crystal	symmetry	functional	result
ZrPo	#194	r2SCAN meta-GGA	absorptive part of the interband relative permittivity at 3 eV 11; absorptive part of the interband relative permittivity at 5 eV 9.0
ScNi5	#216	r2SCAN meta-GGA	absorptive part of the interband relative permittivity at 0.5 eV 98; absorptive part of the interband relative permittivity at 0.75 eV 78; absorptive part of the interband relative permittivity at 1 eV 61; absorptive part of the interband relative permittivity at 1.25 eV 43; absorptive part of the interband relative permittivity at 1.5 eV 35; absorptive part of the interband relative permittivity at 2 eV 23
LaIrSn2	Immm	r2SCAN meta-GGA	absorptive part of the interband relative permittivity at 0.5 eV 39; absorptive part of the interband relative permittivity at 0.75 eV 31; absorptive part of the interband relative permittivity at 1 eV 25; absorptive part of the interband relative permittivity at 1.25 eV 19; absorptive part of the interband relative permittivity at 1.5 eV 17; absorptive part of the interband relative permittivity at 2 eV 15
Y4PdGa12	#229	r2SCAN meta-GGA	absorptive part of the interband relative permittivity at 3 eV 16; absorptive part of the interband relative permittivity at 5 eV 7.5